[r2SCAN+D4] C4 Cl6 N4 S2 (P-1): magnetization M = 0.0 μB/atom
[DFT (r2SCAN)] SrY2O4 (Cmcm): magnetization M = 0.0 μB/atom